WSi2 (I4/mmm), tungsten vacancy defect (Vac_W) by r2SCAN + transition-state theory with r2SCAN vibrations (remark: this method missed its lab check on diffusion in compounds; uses lower magnetic states in which it wasn't relaxed) => log10 of the defect diffusion coefficient along the c axis in cm²/s at 300 °C -67.3